According to DFT (PBEsol), the (001) surface of MgSi2O5 (Cmcm, No. 63) (19.2 Å thick film) has an ionisation energy of 7.35 eV.

According to PET-MAD-S 1.6 (machine-learned potential), Br(Cl) (site 4 of 4) in W2NCl8 (P-1, No. 2) (site fraction 1/24) (remark: doubtful: it includes the strain energy of another functional's geometry) has a substitution energy E_sub of 0.40 eV.

At the r2SCAN+rVV10 level, a 2D form of CaMgP2Se6 (R3, No. 146) (N = 2 layers) shows a conduction band minimum below the vacuum level of 4.03 eV.

At the HSE06 hybrid DFT level, Mg4CuGa (C2/c, No. 15) shows an electronic DOS in a window of about ±0.4 eV centered on the Fermi energy of 0.319 states/eV per atom.

At the DFT (PBEsol) level, Y3PtAu2In3 (P31m, No. 157) shows an electronic DOS in a window of about ±0.4 eV centered on the Fermi energy of 0.514 states/eV per atom.

At the DFT (PBEsol) level, MnPdAu4Ni6 (Pmm2, No. 25) shows an avg. distance from Au to its 12 NNs of 2.702 Å.

According to N12, Sb(Si) in NbNi9Si2 (P4/mmm, No. 123) (site fraction 1/8) has a substitution energy E_sub of 1.20 eV.

According to PBEsol+D3(BJ), the (001) surface of SrMgSn (Pnma) (4.4 Å film) has a computed direct band gap of 1.104 eV.

At the r2SCAN+rVV10 level, neutral V(Ta) in TaWSe4 (P-6m2, No. 187) (periodic cell with 24 atoms) shows an electronic DOS in a window of about ±0.4 eV centered on the Fermi energy of 0.267 states/eV per atom.

According to r2SCAN meta-GGA, the (110) surface of BaLa2Zn3 (P4/mmm, No. 123) (10.7 Å thick film) has a mean NN distance of 3.153 Å, a film thickness (nucleus to nucleus) of 8.963 Å and a min. internuclear distance of 2.975 Å.

At the r2SCAN+SOC level, ZrTiPdIn (P4mm, No. 99) shows a heat of formation of -0.43 eV atom⁻¹.

According to HSE06 hybrid DFT, LuNi4Cd (F-43m, No. 216) has an electronic DOS in a window of about ±0.4 eV centered on the Fermi energy of 0.453 states/eV per atom.

At the r2SCAN+D3(BJ) level, a sheet of BSe (R3m) (2 layers) (remark: doubtful: the cell may not be fully relaxed) shows an energy of cleavage of 0.31 J/m².

According to MVS, the (100) surface of YCu2Zn (Pnma, No. 62) (3.4 Å thick film) has an electron work function of 3.80 eV.

At the MEAM (force field) level, Ni8Cu (I4/mmm, No. 139) (remark: without LO-TO splitting) shows a maximum zone-center phonon frequency (no LO-TO splitting) of 284 1/cm.

At the r2SCAN meta-GGA level, Mg4CuO5 (I4/mmm, No. 139) shows a V/N of 9.3 Å^3/atom.

At the HISS level, the (100) surface of BaIn3Bi (I4mm, No. 107) (4.9 Å thick film) (remark: doubtful: it includes the strain energy of another functional's geometry) shows a surface energy per unit area of 0.41 J/m².

At the MS-B86bl level, the (001) surface of FePt2 (I4/mmm, No. 139) (5.7 Å thick film) shows a net magnetic moment μ of 1.37 μB per atom.

According to DFT (PBEsol), Zr substituting for Hg in cinnabar-type HgSe (P3221) (1 in 12) has a unit-cell edge length a of 4.140 Å, a c of 9.996 Å, a mean distance between the dopant and its 2 nearest neighbours of 2.605 Å and a lattice volume change on a per-atom basis of 0.564 %.

At the HSE06 hybrid DFT level, Nb2Co2In (P4/mbm, No. 127) (remark: doubtful: it includes the strain energy of another functional's geometry) shows a heat of formation of 0.10 eV atom⁻¹.

At the HSE06 hybrid DFT level, As(Se) (site 2 of 9) in a sheet of HfSn4SSe9 (site fraction 1/18) (remark: doubtful) shows a total magnetization of the cell of 0.000 μ_B and a maximum spin magnetic moment on a single atom of 0.000 μ_B.

According to HSE06 hybrid DFT, Sc5IrNi4 (P4/mmm, No. 123) has an electronic DOS in a window of about ±0.2 eV centered on the Fermi energy of 0.459 states/eV per atom.

According to r2SCAN meta-GGA, Si(As) in La2Pd2PAsO2 (P4mm, No. 99) (site fraction 1/4) has a substitution energy E_sub of 0.16 eV.

At the vdW-DF3-opt2 level, Fe(Ni) (site 2 of 2) in Ni2CuAl4 (C2/m, No. 12) (Fe doping level: 25%) (remark: doubtful) shows an electronic DOS in a window of about ±0.4 eV centered on the Fermi energy of 0.345 states/eV per atom.